DFT results

According to r²SCAN, neutral antisite Nb on the Zr sublattice in ZrNb2N3 [R32] (calculated in a cell of 48 atoms) has a D(E) averaged from about 0.4 eV below to about 0.4 eV above EF of 0.320 states/eV per atom.